DFT results

Nb4Pd7Pt5 (Cm)
functional: optB88-vdW
remark: doubtful: it includes the strain energy of another functional's geometry
NbPt3–NbPd3 mixing energy (Pmmn endmembers as reference): -32.50 meV atom⁻¹